First-principles data

* amorphous InGaZnO₄, In atom (with a share of the trapped electrons; neighbours O at 2.16, 2.18, 2.43 and 2.59 Å; nearest metal Ga at 2.75 Å; 1.73 Å from the defect) at an O vacancy with one H 4.0 Å away (charge -1; as H on metal; the missing O was bonded to 1 In, 1 Ga and 1 Zn; the metals nearest to the vacant site are Ga at 1.4 Å, In at 1.7 Å, Zn at 2.2 Å, Zn at 3.3 Å and In at 3.5 Å): r2SCAN (remark: a learned potential made the glass; metals trap two of the electrons, and in HSE06 such forms are almost never as stable as charge +1) gain of s electrons in the atom's sphere (relative to the same atom without the defect) 0.17
* 4H-silicon carbide (space group P6₃mc), Cᵢ-Cᵢ pair, spin state with total moment 1 μB for defect charge +1 and 0 μB for defect charge 0: r2SCAN (remark: such energies were too low in their lab check) vertical emission energy if radiative (electron capture at charge +1) 1.65 eV, vertical photoionization energy (electron release from charge 0) 2.47 eV, vertical emission energy if radiative (hole capture at charge 0) 0.13 eV, vertical photoionization energy (hole release from charge +1) 0.96 eV
* aqueous Ti(OH)₃-OTi(OH)₃ + F⁻ reaction (Ti–O cleavage, TiO₂ cluster model), 6 extra explicit H2O, [etchant] = 1 M, incoming ligand coordinates to the metal first: r2SCAN-D4/SMD//B3LYP-D4 (remark: this method missed its lab check; the metal has fewer neighbors than in many solids, so may react far more easily than its film; the metal may hold too few waters; ωB97M-V's barriers on metals are below measured ones; forms with a further bridge, which can be much lower, were left out) Gibbs energy barrier at 25 °C (largest rise from the reactants or any minimum reached first) 43.8 kJ/mol, log10 of the Eyring rate per bond in s⁻¹ (25 °C, 1 mol/L of etchant) 5.1
* Ru substituting for Ni at the coincidence interface of NiAl(110) with Ru(0001), most stable site, solute coverage 1 per 0.93 nm², surface-cell ratio 8:15, rotation angle 30°, Ru strain -0.2% and -2.2%: r2SCAN (remark: an idealized interface, with no sites tried inside the Ru) shortest Ru-Al distance from the solute 2.50 Å, shortest Ru-Ni distance from the solute 2.86 Å, Bader charge of the Ru solute -3.16 e, Voronoi volume of the Ru solute 12.2 Å³
* GaAs (gallium arsenide), Ir_Ga defect, spin state with total moment 0 μB for defect charge +2 and 1 μB for defect charge +1: DD-r2SCAN transition level above valence band (+2/+1) 0.13 eV, transition level below conduction band (+2/+1) 1.21 eV
* interfacial As dangling bond (two Ga and one As back-bond) in Al₂O₃ on As-terminated GaAs(001), 1.6 Å into the GaAs from interface 2, the lower As-terminated (001) face of GaAs against Al2O3, total charge 0, reaction: As-H → H in one of that atom's back bonds: HSE06 + transition-state theory with a kT/h prefactor (remark: one path at one site in one model; the bonds that change differ from those named; the reactants have a lower arrangement; not checked against measurements) log10 of the zero-point-corrected forward rate per second (at 125 °C) 6.3, log10 of the zero-point-corrected forward rate per second (at 400 °C) 9.2
* subsurface Cl interstitial at the Si-terminated IrSi(011) surface, in the b < a < c setting, Cl surface density 1.3 atoms/nm², most stable site in the first 2.15 Å below the surface: rev-vdW-DF2 (remark: a host atom moved far off its site; metastable, as a structure with a displaced host atom lies over 1 eV lower) height of Cl above the clean surface's top atoms -1.68 Å, distance from Cl to the nearest Si 2.21 Å, distance from Cl to the nearest Ir 2.32 Å, Bader charge of Cl -0.56 e
* amorphous InGaZnO_x (In/Ga/Zn molar ratio 2/1/2), In atom (bonded to 6 O; 3.76 Å from the defect) at interstitial H (charge -1; as H on metal; nearest metals In at 1.8 Å, Zn at 1.9 Å, Ga at 2.7 Å, Zn at 2.8 Å and In at 3.6 Å): HSE06 on r2SCAN geometries (remark: such values missed their lab check, which had only other elements; a learned potential made the glass; usually not the lowest form at this charge; includes a lasting rearrangement of the glass) quadrupole coupling C_Q of ¹¹⁵In 104 MHz